Simulation summary

We ran HSE06 hybrid DFT on germanium migrating along Si⁰-Si²⁺-O (entry 40, with 2.34 Å Si-Si bond and 140° Si-O-Si angle) at the model D interface between (110) silicon and SiO2 at a strain of -0.1% and found that its formation energy with the atom's chemical potential taken in crystalline Si is 2.03 eV.